First-principles data

crystal	symmetry	theory	volume [Å^3/atom]
cubic Zn₃W₃O₈	P2₁3, cubic	r2SCAN	11.1
KNa11Rh6F36	P1	r2SCAN	14.4
cubic ZrTe₂	Fd-3m, cubic	r2SCAN+D4	31.9
tetragonal YNiGe	I4₁md, tetragonal	r2SCAN	18.8
AuGaTe2	I-42d	r2SCAN+rVV10	29.7
monoclinic Ag₂GeTe₃	Cc, monoclinic	r2SCAN+rVV10	28.8
Li3InV2O8	P4332	r2SCAN	10.4
trigonal Bi₂Ge₂S₅	P-3m1, trigonal	r2SCAN+rVV10	23.2
tetragonal Sc₆Cu₃Ga	P4/nmm, tetragonal	r2SCAN	19.1
NaLi5BeTe4	C2/c	optB86b-vdW	24.1
monoclinic AgBi₉Nb₄W₄O₃₆	Pm, monoclinic	r2SCAN	13.8
trigonal LiCa₇V₄O₁₂	P3m1, trigonal	HSE06	12.0